First-principles data

Compound; Case; Theory; Remark; Result
C6H6 on CN/Mo(110) at a precoverage of 4.5 CN/nm²; 1.12 nm² cell; r²SCAN+rVV10//rev-vdW-DF2; "the same calculation in rev-vdW-DF2 missed its lab check on clean surfaces; the layer rearranges into a higher form than its reference, and a lower one may exist"; "adsorption energy (negative if bound) -2.11 eV; change in adsorption energy from the clean surface (positive if weaker) 0.69 eV"
atomic chlorine on the bare Au(111) surface; coverage 0.86 per nm²; RPBE; "the same calculation in r2SCAN+rVV10 missed its lab check; the real surface's reconstruction is left out"; "adsorption energy (negative if bound) -2.11 eV; adsorption energy (against half a free Cl2 molecule) -0.81 eV"